Calculated properties

According to r²SCAN, Ti2MoC3 (titanium molybdenum carbide) (space group P6_3/mmc) has a V/N of 10.1 Å3/atom.

According to r²SCAN, TiV2O4 (titanium vanadium oxide) (space group Cmmm) has a V/N of 10.7 Å3/atom.

At the r²SCAN level, Sm2YAu3Sb4 (space group Cc) shows a shear modulus G of 43 GPa and an E-modulus of 111 GPa.

At the HSE06 level, Ta2FeCoGeSb (space group I212121) shows a theoretical direct band gap of 1.72 eV.

At the r2SCAN+rVV10 level, ZnBeTe2 (zinc beryllium telluride) (space group I-42d) shows a theoretical density of 5.46 g/cc, an energy above the lowest-energy combination of other phases of 6 meV atom⁻¹ and a cohesive energy of 3.14 eV per atom.

According to r²SCAN, GaAl12 (space group R-3m) has a V/N of 16.0 Å3/atom.

According to r²SCAN, Pt2PbTe (platinum lead telluride) (space group P-6m2) has a D(E_F) of 0.48 per eV per atom.

At the r²SCAN level, the (151) facet of Ba3Cu2ScInO5Te2 (space group Cmcm) shows an E_vac − E_F of 3.27 eV.